First-principles data

We ran r2SCAN+rVV10 on C$_{9}$H$_{13}$Cl$_{3}$N$_{2}$O (P-1) and found that its electron occupation of the 2p subshell per carbon atom is 2.7, its VBM-referenced center of mass of the occupied C 2p partial DOS is -5.57 eV, its electron occupation of the 1s subshell per hydrogen atom is 0.7, its VBM-referenced center of mass of the occupied H 1s partial DOS is -5.87 eV, its electron occupation of the 2p subshell per oxygen atom is 4.7 and its VBM-referenced center of mass of the occupied O 2p partial DOS is -3.31 eV.
When CsAg$_{2}$I$_{2}$Cl (Cmcm) is calculated with r2SCAN+rVV10, the electron occupation of the 5p subshell per cesium atom is 6.0, the VBM-referenced center of mass of the occupied Cs 5p partial DOS is -7.45 eV, the electron occupation of the 4d subshell per silver atom is 9.9, the VBM-referenced center of mass of the occupied Ag 4d partial DOS is -2.58 eV, the electron occupation of the 5p subshell per iodine atom is 5.5 and the VBM-referenced center of mass of the occupied I 5p partial DOS is -1.41 eV.
We ran r2SCAN+rVV10 on Sr2MgAs2 (Ibam) and found that its electron occupation of the 4s subshell per arsenic atom is 1.8, its VBM-referenced center of mass of the occupied As 4s partial DOS is -9.58 eV, its electron occupation of the 4p subshell per arsenic atom is 5.0 and its VBM-referenced center of mass of the occupied As 4p partial DOS is -1.42 eV.
We ran DFT (r2SCAN) on Sr$_{2}$GaGe$_{3}$ (Cm) and found that its electron occupation of the 4s subshell per gallium atom is 1.2, its normalized first moment of the occupied Ga 4s projected density of states about E$_{F}$ is -6.54 eV, its electron occupation of the 4p subshell per gallium atom is 2.5, its normalized first moment of the occupied Ga 4p projected density of states about E$_{F}$ is -2.81 eV, its electron occupation of the 4s subshell per germanium atom is 1.4 and its normalized first moment of the occupied Ge 4s projected density of states about E$_{F}$ is -8.68 eV.
We ran r2SCAN+rVV10 on NaHgAlCl$_{4}$ (P2$_{1}$/m) and found that its electron occupation of the 5d subshell per mercury atom is 10, its VBM-referenced center of mass of the occupied Hg 5d partial DOS is -4.11 eV, its electron occupation of the 3p subshell per aluminum atom is 1.5, its electron occupation of the 3p subshell per chlorine atom is 5.5 and its VBM-referenced center of mass of the occupied Cl 3p partial DOS is -3.47 eV.
We ran r2SCAN+U on Ca$_{2}$AlCrO$_{5}$ (Ima2) and found that its electron occupation of the 3p subshell per aluminum atom is 0.7, its VBM-referenced center of mass of the occupied Al 3p partial DOS is -4.83 eV, its electron occupation of the 3d subshell per chromium atom is 4.1, its VBM-referenced center of mass of the occupied Cr 3d partial DOS is -2.58 eV, its electron occupation of the 2p subshell per oxygen atom is 5.2 and its VBM-referenced center of mass of the occupied O 2p partial DOS is -3.58 eV.
When Zr$_{8}$Bi$_{2}$S (C2/m) is calculated with DFT (r2SCAN), the electron occupation of the 4d subshell per zirconium atom is 3.1, the normalized first moment of the occupied Zr 4d projected density of states about E$_{F}$ is -1.51 eV, the electron occupation of the 6s subshell per bismuth atom is 1.6, the normalized first moment of the occupied Bi 6s projected density of states about E$_{F}$ is -11.77 eV, the electron occupation of the 6p subshell per bismuth atom is 3.6 and the normalized first moment of the occupied Bi 6p projected density of states about E$_{F}$ is -3.48 eV.
We ran r2SCAN+U on KNiPaO4 (Imma) and found that its electron occupation of the 5f subshell per protactinium atom is 1.6, its VBM-referenced center of mass of the occupied Pa 5f partial DOS is -1.61 eV, its electron occupation of the 2p subshell per oxygen atom is 4.8 and its VBM-referenced center of mass of the occupied O 2p partial DOS is -2.08 eV.
When BaDyCuTe3 (Cmcm) is calculated with r2SCAN+rVV10, the electron occupation of the 5p subshell per barium atom is 6.0, the VBM-referenced center of mass of the occupied Ba 5p partial DOS is -13.72 eV, the electron occupation of the 5d subshell per dysprosium atom is 2.0, the electron occupation of the 3d subshell per copper atom is 9.8, the VBM-referenced center of mass of the occupied Cu 3d partial DOS is -2.21 eV and the electron occupation of the 5s subshell per tellurium atom is 1.8.
When Li$_{6}$ReO$_{6}$ (P-1) is calculated with DFT (r2SCAN), the electron occupation of the 5d subshell per rhenium atom is 4.1, the VBM-referenced center of mass of the occupied Re 5d partial DOS is -6.41 eV, the electron occupation of the 2p subshell per oxygen atom is 5.1 and the VBM-referenced center of mass of the occupied O 2p partial DOS is -4.45 eV.
We ran r2SCAN+rVV10 on BiSiTe$_{3}$ (R-3) and found that its electron occupation of the 6s subshell per bismuth atom is 2.0, its VBM-referenced center of mass of the occupied Bi 6s partial DOS is -10.91 eV, its electron occupation of the 6p subshell per bismuth atom is 2.6, its electron occupation of the 3p subshell per silicon atom is 2.6, its electron occupation of the 5s subshell per tellurium atom is 1.8 and its VBM-referenced center of mass of the occupied Te 5s partial DOS is -11.03 eV.
We ran r2SCAN+rVV10 on tetraphosphorus heptaoxide (P$_{4}$O$_{7}$) (P2$_{1}$/c) and found that its electron occupation of the 3p subshell per phosphorus atom is 1.6, its VBM-referenced center of mass of the occupied P 3p partial DOS is -4.70 eV, its electron occupation of the 2p subshell per oxygen atom is 5.0 and its VBM-referenced center of mass of the occupied O 2p partial DOS is -4.62 eV.
We ran DFT (r2SCAN) on YSc$_{2}$SnN (P4/mmm) and found that its electron occupation of the 4d subshell per yttrium atom is 2.1, its normalized first moment of the occupied Y 4d projected density of states about E$_{F}$ is -2.93 eV, its electron occupation of the 3d subshell per scandium atom is 1.8, its normalized first moment of the occupied Sc 3d projected density of states about E$_{F}$ is -2.35 eV, its electron occupation of the 5s subshell per tin atom is 1.3 and its normalized first moment of the occupied Sn 5s projected density of states about E$_{F}$ is -8.37 eV.
When RuPt2 (Cmcm) is calculated with DFT (r2SCAN), the electron occupation of the 4d subshell per ruthenium atom is 7.2, the normalized first moment of the occupied Ru 4d projected density of states about E$_{F}$ is -2.98 eV, the electron occupation of the 5d subshell per platinum atom is 8.9 and the normalized first moment of the occupied Pt 5d projected density of states about E$_{F}$ is -3.90 eV.
We ran DFT (r2SCAN) on Gd$_{2}$W$_{4}$O$_{15}$ (P-1) and found that its electron occupation of the 5d subshell per gadolinium atom is 1.1, its VBM-referenced center of mass of the occupied Gd 5d partial DOS is -2.94 eV, its electron occupation of the 4f subshell per gadolinium atom is 7.0, its VBM-referenced center of mass of the occupied Gd 4f partial DOS is -2.14 eV, its electron occupation of the 5d subshell per tungsten atom is 3.1 and its VBM-referenced center of mass of the occupied W 5d partial DOS is -3.65 eV.
When LaP5O14 (P21/c) is calculated with DFT (r2SCAN), the electron occupation of the 5d subshell per lanthanum atom is 1.0, the VBM-referenced center of mass of the occupied La 5d partial DOS is -3.52 eV, the electron occupation of the 4f subshell per lanthanum atom is 0.2, the VBM-referenced center of mass of the occupied La 4f partial DOS is -2.27 eV, the electron occupation of the 3p subshell per phosphorus atom is 1.1 and the VBM-referenced center of mass of the occupied P 3p partial DOS is -5.87 eV.